DFT results

According to PBEsol on HSE06 geometries, an oxygen divacancy in baddeleyite (ZrO<sub>2</sub>) (charge -1, spin 1/2, on the O site with 4 Zr at a mean 2.21 Å and the O site with 4 Zr at a mean 2.21 Å, about Ci symmetry, nucleus: Zr with 5 O at 2.06 to 2.26 Å, with the most spin, mean of 2 alike) has a net spin within the atom's Voronoi cell of 0.246 electrons.
At the r2SCAN+rVV10 level, hydridodimethylaluminium adsorbed on amorphous Si<sub>3</sub>N<sub>4</sub>, surface groups: 4.3 NH<sub>2</sub>/nm² + 4.3 NH/nm² (lateral cell area: 1.16 nm²) (remark: one patch of a glass that a learned potential made; the slab has a lower form) shows a dipole moment change per cell upon adsorption (positive end outward = positive) of -0.47 e Å, an adsorption-energy ZPE correction of 0.11 eV and a molar entropy of adsorption (harmonic) at 250 °C and 1 bar of -202 J/(mol K).
According to DFT-HSE06, OH on N's site in free-standing monolayer h-BN (remark: one charge is never the lowest in HSE06 (negative U); the conduction band edge is a weakly bound state; such values missed their lab check) has a (+2/+1) thermodynamic transition level below the conduction band edge of 5.61 eV and a donor ionization energy (+1/0) of 5.96 eV.
According to DFT-HSE06, Zr on Ge's site in GeSi3 (space group P-4m2) (an ordered alloy) (remark: this method missed its lab check) has a sole stable charge state of 0.00 e.
According to ωB97X-D3(BJ), the gas-phase reaction RuCp2 + SiCl(OSiH3)3 → RuCpCl + Si(OSiH3)3(cyclo[CHCHCHCHCH]) (second reactant: a molecular model of a chloride; surface modeled: silica) has a Ru-Cl distance (new bond, first product) of 2.25 Å, a Mayer bond index for the Ru-Cl bond formed in the first product of 0.89, a Hirshfeld charge of Ru in the first product of 0.32 e, a length of the newly formed Si–C bond in the second product of 1.87 Å, a Mayer bond order of the new Si-C bond in the second product of 0.98 and a Si Hirshfeld charge (reaction site, product 2) of 0.56 e.
According to r2SCAN+rVV10, B-substituted wurtzite Ga<sub>0.75</sub>Sc<sub>0.25</sub>N (4.17% cation-site substitution) (0 GPa, Ga<sub>34</sub>Sc<sub>12</sub>B<sub>2</sub>N<sub>48</sub> quasirandom supercell, single configuration) has a unit-cell volume per cation site of 23.43 Å3, a c/a of 1.586 and a u<sub>avg</sub> (wurtzite internal parameter) of 0.3845.
According to ωB97X-D3(BJ), gaseous Co(tmeda)(HCOO)Cl (tmeda: tetramethylethylenediamine) has an electric dipole moment of 6.80 D.
At the DFT-r2SCAN level, an O atom (bonded to 1 In and 2 Ga at 1.87 to 2.13 Å) in amorphous phase of InGaZnO<sub>4</sub> (270 K/ps quench) (pristine structure from quench run 3) (remark: such values missed their lab check; a learned potential made the glass) shows an electric quadrupole coupling constant C_Q of the O-17 nucleus of 3.87 MHz and an electric field gradient asymmetry parameter of 0.33.
At the r2SCAN+rVV10//rev-vdW-DF2 level, the reaction Ni(dmap)2* → Ni(dmap)* + dmap* on Ni-terminated δ-Ni2Si(100) (axes b < a < c) (dmap: 1-dimethylamino-2-propoxide) (remark: the same calculation in rev-vdW-DF2 missed its lab check; DFT didn't follow the whole path) shows an activation energy from the adsorbed reactant of 0.63 eV and a transition-state energy referenced to the vapor-phase reactant of -2.41 eV.
According to PBEsol ΔSCF on r2SCAN+rVV10 geometries, an F atom (bonded to Mo; one of 3 alike) of intact adsorbed MoF6 on Ru(0001)-(2×2) with 0.25 ML of O in hcp sites (adsorbate coverage of 0.99 per nm²) (remark: its lab check passed, but had no case like this; partly dissociated, with a bond stretched by over 18%) has a F 1s core-level binding energy (CLBE, Fermi-level reference, aligned to one measured peak) of 683.36 eV.
At the r2SCAN + Kubo-Greenwood on PBEsol geometries level, randomly distributed Li vacancies in Al<sub>3</sub>Li (space group No. 221) (5.8 defects per 100 lattice sites, i.e. 23% of the Li sublattice, static lattice, directionally averaged) (remark: not checked against measurements; the extrapolation to zero broadening is over 20% unsure) shows a residual (zero-temperature) resistivity of 1.3 micro-ohm cm and a residual resistivity per unit defect concentration of 0.23 μΩ cm per % of sites.
According to HSE06 on r2SCAN geometries, SiC (space group No. 186) (4H structure, equitriaxial tensile stress) (remark: not checked against measurements) has a theoretical strength in hydrostatic tension estimated at the r2SCAN peak-stress strain of 41.8 GPa.
According to transition-state theory on rev-vdW-DF2//r2SCAN+rVV10 (no better than guessing on published processes), the initial uptake of pentakis(dimethylamido)tantalum after the inhibitor bis(dimethylamino)dimethylsilane (100 Pa; a full layer wherever it stays) on bare Cu(111) versus methylated amorphous SiO<sub>2</sub> (SiOCH model) with 2.8 Si-CH<sub>3</sub> per nm² and 1.4 OH per nm² (10 Pa precursor partial pressure) (remark: this method missed its lab check on sticking probabilities; first steps on ideal surfaces, not a film's selectivity; one patch of a glass that a learned potential made; the slab may have a lower form; this approach missed its lab check on selectivity; uptake on Cu(111) may be too high; uptake on SiOCH is rough) has a log10(R_Cu(111)/R_SiOCH) for uptake at 150 °C of 11.1, a log10(R_Cu(111)/R_SiOCH) for uptake at 250 °C of 9.1 and a log10(R_Cu(111)/R_SiOCH) for uptake at 350 °C of 7.6.
At the r2SCAN+rVV10 level, a single Cu adatom on a pseudomorphic Ni bilayer on Cu(100) (remark: this method missed its lab check on metal adatoms; the added element's arrangement is assumed) shows an E<sub>ad</sub>, free-atom reference (negative for exothermic adsorption) of -3.762 eV.
According to r2SCAN+rVV10, the reaction O-H* + Ru(EtCp)2 → O-Ru(EtCp)* + EtCpH (Ru(EtCp)2 = bis(ethylcyclopentadienyl)ruthenium) at a full inhibitor layer of butanethiol (bound by BuSH + OH* → C4H9S* + H2O; 3.3 per nm²), less one molecule per cell, on a-HfO<sub>2</sub> with a surface OH coverage of 6.7 per nm² (lateral cell area: 1.19 nm²) (remark: not checked against measurements; a lower path may exist; one patch of a glass that a learned potential made) has a transition-state energy referenced to the reactants at infinite separation of 1.22 eV, an activation energy from the adsorbed state of 2.27 eV and an inhibitor-induced shift in transition-state energy (inhibited minus uninhibited surface, each at its best site) of 0.55 eV.
At the DD-r2SCAN level, Si-site Rh in zinc blende SiGe (ordered alloy, ground-state structure in each charge state) (remark: the same atoms are lower as another defect; not checked against measurements) shows a relaxation volume ΔV<sub>rel</sub> of the 0 charge state of -1.1 Å3, a lowest (most negative or least positive) strain derivative of the formation energy among defect orientations, (001) biaxial tension, q = 0 of -32 meV/%, a maximum dE_f/dε over defect orientations for biaxial tensile strain in the (001) plane, charge state 0 of 28 meV/%, a strain sensitivity of the defect formation energy under [110] uniaxial tensile stress, signed minimum over orientations (q = 0) of -61 meV/% and a highest slope of formation energy vs. tensile strain among defect orientations, uniaxial stress along [110], charge 0 of 30 meV/%.